Calculated properties

SevenNet-0 (machine-learned potential) predicts that a Ti substitutional on Ga (Ti_Ga) (site 2 of 2) in GaAl2N3 [Cm] (1 in 6) has an energy of substitution of -1.71 eV.

DFT (PBE) predicts that a (100)-oriented surface of MnAs (manganese monoarsenide) [Pnma] (8.1 Å film) has a magnetization M of 1.35 μ_B/atom.

DFT (PBEsol) predicts that Na2PS3(110) surface [C2/m] (11.1 Å film) has a CBM depth below vacuum of 2.18 eV.

DFT (PBEsol) gives ordered Ta0.25Nb0.75Ru(010) surface [Cmmm] (17.8 Å film) a nearest-neighbor distance averaged over all atoms of 2.629 Å, a slab thickness between the outermost nuclei of 16.95 Å and a shortest nearest-neighbor distance of 2.556 Å.

DFT (PBEsol) predicts that Mo3InTe3(0001) surface [P63/m] (4.6 Å film) has a vacuum work function of 4.55 eV.

DFT-LDA predicts that a two-dimensional crystal of 1T-titanium(IV) selenide (3 layers) has a near-Fermi-level density of states (DOS, window half-width ≈ 0.2 eV) of 0.320 states/eV per atom.

PET-OMat-S (machine-learned potential) predicts that a neutral H interstitial in TiSi5C6 [P3m1] (48-atom cell, from the pure elements) has a defect formation energy of 0.18 eV.

HSE06 hybrid DFT gives the (010) surface of SnGeSb2Te5 [Cm] (6.1 Å film) an IP of 4.53 eV.